Computed values

HSE06 gives the (10-10) face of Au1 In1 Ni2 (P6mm) (5.8 Å thick film) an E_vac − EF of 4.29 eV. r2SCAN gives the (11-20) face of Co7 Ni2 (P-31m) (8.5 Å thick film) an E_vac − EF of 4.54 eV. PBEsol gives the (100) surface of Ir4CuGa3 (I4/mmm) (10.6 Å film) an E_vac − EF of 5.17 eV. r2SCAN predicts that the (110) face of Ag2 Sc1 Y3 (P4/mmm) (7.5 Å thick film) has an E_vac − EF of 3.13 eV. r²SCAN+D3(BJ) predicts that a 2D sheet of Bi2Te3-type In2Te3 (R-3m) (1L) has an E_vac − EF of 5.60 eV. r2SCAN gives the (10-10) face of Cu2 Hf3 Pt1 Zn3 (P-62m) (11.8 Å thick film) an E_vac − EF of 3.89 eV. r2SCAN predicts that the (100) face of Na1 O3 Os1 (Pnma) (10.7 Å thick film) has an E_vac − EF of 5.20 eV. PBEsol gives a (010)-oriented slab of Al1 Au2 Zn2 (roughly 14 angstroms thick, using the ordered phase's crystallographic axes) an E_vac − EF of 4.50 eV. PBEsol predicts that the (110) face of Co1 Sc3 Zn2 (P4/mmm) (4.5 Å thick film) has an E_vac − EF of 3.56 eV. HSE06 gives the (10-10) face of Ca6 Ge1 Pd2 (P-62m) (6.7 Å thick film) an E_vac − EF of 2.60 eV. vdW-DF3-opt2 predicts that the (100) face of Al1 Mg1 Pt2 (I4/mmm) (8.2 Å thick film) has an E_vac − EF of 4.68 eV. PBEsol gives the (10-10) face of Au1 Ca6 Sb2 (P-62m) (7.1 Å thick film) an E_vac − EF of 2.91 eV.